Computed values

1. TiV5Pd2 (P-4m2), Mo substituting for Ti, 1 in 4: GGA-PBEsol density of states within about 0.4 eV of the Fermi level 1.256 states/eV per atom
2. HfZrCS (P-3m1): r2SCAN-L density of states within about 0.4 eV of the Fermi level 0.227 states/eV per atom